Computed values

Ta3NbN4O4 (P1) / SevenNet-l3i5+D3(BJ) (machine-learned potential) / volume: 14 Å³/atom